crystal	space group	case	method	remark	result
Ni5Fe(110)	P4/mmm	slab thickness = 6.9 Å	r2SCAN+rVV10	-	E_surf 2.85 J/m^2
In2Ni12MoV	I4/mmm	-	r²SCAN	-	length of lattice vector a 5.136 Å; c-axis length 14.46 Å; calculated density 9.409 g/cm3; mean nearest-neighbour (NN) spacing 2.491 Å; average nearest-neighbor distance around In (CN = 12) 2.624 Å
Al3AuRh2Zr3	P-62m	neutral Au_Zr, supercell of 27 atoms	HSE	-	electronic DOS in a window of about ±0.4 eV centered on the Fermi energy 0.358 states/eV per atom
Y2MgSe3	-	film with its surfaces parallel to the (001) planes, thickness ≈ 9 Å, indices referred to the ordered cell, Lu substituted for the outermost Y	PBEsol+SOC	-	computed E_gap 0.00 eV
Ag5Pt2Ni	Cmmm	-	GGA-PBEsol	-	incompressibility 162 GPa
L12 Ru3Nb	Pm-3m	Si_Nb, 25% Si substitution	r²SCAN	-	electronic DOS in a window of about ±0.4 eV centered on the Fermi energy 1.010 states/eV per atom
D03-ordered triiron aluminide	-	neutral O_i, supercell of 32 atoms	BEEF-vdW	-	electronic DOS in a window of about ±0.4 eV centered on the Fermi energy 0.863 states/eV per atom; spin polarisation in the vicinity of the Fermi level -41.70 %; total spin magnetic moment of the cell 50.49 Bohr magnetons; largest local magnetic moment (spin contribution) 2.451 Bohr magnetons
Co2Rh7(10-10)	P-31m	slab thickness = 7.9 Å	r2SCAN+rVV10	not the ground state	electron work function 4.48 eV